Calculated properties

HSE06 with spin–orbit coupling predicts that free holes in Lu2Ta2O7 (lutetium tantalum oxide) [Fd-3m] has a thermoelectric power (TEP) at 600 K with doping of 1e+18 per cubic centimetre of 27 μV K⁻¹, a thermoelectric power (TEP) at 600 K with doping of 1e+19 per cubic centimetre of 30 μV K⁻¹, a thermoelectric power (TEP) at 600 K with doping of 1e+20 per cubic centimetre of 56 μV K⁻¹ and a thermoelectric power (TEP) at 600 K with doping of 1e+21 per cubic centimetre of 30 μV K⁻¹.
r2SCAN with spin–orbit coupling gives electrons in Mg6Bi2PN [Fm-3m] (remark: The undoped crystal's own electrons and holes change the coefficient by 10 μV/K or more up to 10¹⁸ per cm³ at 900 K, and the second set's often at heavier doping and lower temperature too. Those values hang on the gap, and on giving electrons and holes the same relaxation time. r2SCAN usually makes a gap too narrow. HSE06 gives these bands a gap of 0.61 eV) a thermoelectric power (TEP) at 600 K with doping of 1e+18 per cubic centimetre of -492 μV K⁻¹, a thermoelectric power (TEP) at 600 K with doping of 1e+19 per cubic centimetre of -310 μV K⁻¹ and a thermoelectric power (TEP) at 600 K with doping of 1e+20 per cubic centimetre of -147 μV K⁻¹.
HSE06 with spin–orbit coupling predicts that free holes in ordered Mg0.5Zn0.5Se [I-42d] has a thermoelectric power (TEP) at 600 K with doping of 1e+18 per cubic centimetre of 644 μV K⁻¹, a thermoelectric power (TEP) at 600 K with doping of 1e+19 per cubic centimetre of 446 μV K⁻¹, a thermoelectric power (TEP) at 600 K with doping of 1e+20 per cubic centimetre of 255 μV K⁻¹ and a thermoelectric power (TEP) at 600 K with doping of 1e+21 per cubic centimetre of 104 μV K⁻¹.
HSE06 with spin–orbit coupling predicts that free holes in Ba2YInS5 (barium yttrium indium sulfide) [Cmc21] has a thermoelectric power (TEP) at 600 K with doping of 1e+18 per cubic centimetre of 661 μV K⁻¹, a thermoelectric power (TEP) at 600 K with doping of 1e+19 per cubic centimetre of 464 μV K⁻¹, a thermoelectric power (TEP) at 600 K with doping of 1e+20 per cubic centimetre of 274 μV K⁻¹ and a thermoelectric power (TEP) at 600 K with doping of 1e+21 per cubic centimetre of 123 μV K⁻¹.